Simulation summary

| compound | space group | system | method | bond angle Si-O-Ge [degrees] |
|---|---|---|---|---|
| zinc-blende SiGe | #216 | complex formed by the O interstitial and the O interstitial, an ordered alloy, charge 0, Cs symmetry, atom: one of the defect's two O, with 1 Si and 1 Ge as neighbours | r2SCAN | 128 |